HgAs₂ in P3̄m1 was studied in HSE06+D3, where its formation energy equals 0.09 eV per atom.
Within r2SCAN+U+rVV10, FeOF in P2₁/m is found to have a formation energy of -2.04 eV per atom.
Sc19Zr8N26 in Fm-3m was studied in r²SCAN, where its formation energy equals -2.11 eV per atom.
Within r²SCAN, LiLuF₄ in P2₁/c is found to have a formation energy of -3.95 eV per atom.
ZrMo₆O₂₀ in C2 was studied in rev-vdW-DF2, where its formation energy equals -2.20 eV per atom.
Within r2SCAN+U, LiCo(PO4)F in P-1 is found to have a formation energy of -2.24 eV per atom.
Ir4Cu in R-3m was studied in r²SCAN, where its formation energy equals 0.03 eV per atom.
HgGaAlGeAs₄ in I4̄ was studied in r²SCAN, where its formation energy equals -0.26 eV per atom.
Li₂Sn₂Te₃ in R3̄m was studied in r2SCAN+rVV10, where its formation energy equals -0.62 eV per atom.
Within r²SCAN, CaLu₃AlSiO₉ in P2₁/c is found to have a formation energy of -3.57 eV per atom.
CaMg6Zn3 in P63mc was studied in r²SCAN, where its formation energy equals -0.01 eV per atom.
Ca₂N in Pbcn was studied in r²SCAN, where its formation energy equals -0.71 eV per atom.
Within r2SCAN+rVV10, TlAgS2 in I-42d is found to have a formation energy of -0.20 eV per atom.
CdZnTeS in Cc was studied in HSE06, where its formation energy equals -0.70 eV per atom.
Within r²SCAN, Fe2Co in P-3m1 is found to have a formation energy of -0.17 eV per atom.
Within r2SCAN+rVV10, Rb₂BaSnTe₄ in P2₁2₁2 is found to have a formation energy of -1.16 eV per atom.